Simulation summary

When scandium orthotantalate in Cmmm, no. 65 is calculated with r²SCAN, the density is 6.76 g/cm³, the energy above competing phases is 52 meV/atom and the cohesive energy is 7.32 eV/atom.
When Ag2 O4 Si1 Zn1 in Pc, no. 7 is calculated with an optimally tuned hybrid (PBE-based), the tuned share of exact exchange at short range is 41.9 % and the spread of the Wannier function that it's tuned on is 0.72 Å².
We ran r²SCAN on ZrTi4C5 in R-3m and found that its mean linear thermal expansion at 300 K in the full quasi-harmonic approximation by r2SCAN is 6.6 10⁻⁶/K and its share of the positive part of the expansion at 300 K that modes with a negative Grüneisen parameter cancel, by r2SCAN is 0.00 %.
When Nb1 O6 Ta2 Y1 in Cmcm, no. 63 is calculated with r²SCAN, the volume is 12.7 Å³/atom.
We ran r²SCAN on the (112) face of B2 Co1 Fe1 in Pmc2_1, no. 26 and found that its surface energy is 2.43 J/m2.
When Sm2NiO4 in P42/ncm (element: O) is calculated with a learned potential, harmonic, on a structure that the potential relaxed and DFT didn't, the lowest optical phonon at Γ (negative if imaginary) by a learned potential is 65 cm⁻¹, the highest phonon at Γ without the LO shift by a learned potential is 729 cm⁻¹, the lowest phonon among the waves that double the cell (negative if imaginary) by a learned potential is 38 cm⁻¹, the most imaginary phonon (negative, or 0 if there is none) by a learned potential is 0 cm⁻¹, the top of the phonon spectrum by a learned potential is 729 cm⁻¹ and the mean phonon frequency by a learned potential is 291 cm⁻¹.
We ran r2SCAN+rVV10 on Cu3 Ge4 Hg1 Li8 in P-43m, no. 215 and found that its contrast of the reflectance between polarisations at 633 nm is 0 points and its redness a* less yellowness b* is 50.
We ran r²SCAN on the (20-23) face of As1 Ge1 Mo2 in P-6m2, no. 187 and found that its surface energy is 1.95 J/m2.
When Al3 K1 P4 Sn1 in P3m1, no. 156 is calculated with r2SCAN+rVV10, the density is 2.91 g/cm³, the energy above competing phases is 37 meV/atom and the cohesive energy is 3.92 eV/atom.
We ran r²SCAN on Co1 O6 Pt3 in P2_1/m, no. 11 (elements: metals) and found that its energy of the cheapest swap of two unlike atoms is 0.06 eV.
We ran HSE on BiGeTe3 in R-3 and found that its calculated least direct gap is 1.21 eV, its density is 6.05 g/cm³ and its energy above competing phases is -31 meV/atom.
When Cs4 F10 Na2 O2 Y2 in Fmmm, no. 69 is calculated with HSE, the calculated least direct gap is 5.39 eV.